Calculated properties

heavily magnesium-doped 4H-SiC (P6_3mc) with 1.56% carbon-site substitution (7.6×10²⁰ cm⁻³), neutral dopants in a periodic supercell, hexagonal site with 4 Si neighbours, lattice fixed at the undoped host's r2SCAN values, site symmetry m, without spin-orbit coupling
functional: LAK on r2SCAN geometries
remark: not checked against measurements; another form is close in energy, and other methods may prefer it
calculated mean energy of the lowest minority-spin impurity band in the gap (above the valence band edge): 1.64 eV
calculated bottom of the lowest minority-spin impurity band in the gap (above the valence band edge): 1.50 eV
calculated top of the lowest minority-spin impurity band in the gap (above the valence band edge): 1.70 eV
filling of the lowest minority-spin impurity band in the gap: 100 %
share on Mg of the lowest minority-spin impurity band in the gap: 1 %
share on Mg's neighbors of the lowest minority-spin impurity band in the gap: 30 %

4H-SiC (P63mc) with Zn on 2.78% of the C sites (1.3×10²¹ cm⁻³), periodic array of neutral dopants, site beside 4 Si (hexagonal), at the undoped r2SCAN lattice, site symmetry 3m, no spin-orbit coupling
functional: LAK on r2SCAN geometries
remark: not checked against measurements; another form is close in energy, and other methods may prefer it
calculated mean energy of the lowest minority-spin impurity band in the gap (above the valence band edge): 1.50 eV
calculated bottom of the lowest minority-spin impurity band in the gap (above the valence band edge): 1.38 eV
calculated top of the lowest minority-spin impurity band in the gap (above the valence band edge): 1.54 eV
filling of the lowest minority-spin impurity band in the gap: 100 %
share on Zn of the lowest minority-spin impurity band in the gap: 29 %
share on Zn's neighbors of the lowest minority-spin impurity band in the gap: 30 %

heavily oxygen-doped 4H-SiC (P6_3mc) with 1.56% silicon-site substitution (7.6×10²⁰ cm⁻³), neutral dopants in a periodic supercell, hexagonal site with 4 C neighbours, lattice fixed at the undoped host's r2SCAN values, site symmetry m, without spin-orbit coupling
functional: TASK on r2SCAN geometries
remark: not checked against measurements; another form is close in energy, and other methods may prefer it
calculated mean energy of the lowest minority-spin impurity band in the gap (above the valence band edge): 1.77 eV
calculated bottom of the lowest minority-spin impurity band in the gap (above the valence band edge): 1.58 eV
calculated top of the lowest minority-spin impurity band in the gap (above the valence band edge): 1.91 eV
filling of the lowest minority-spin impurity band in the gap: 0.0 %
share on O of the lowest minority-spin impurity band in the gap: 9 %
share on O's neighbors of the lowest minority-spin impurity band in the gap: 46 %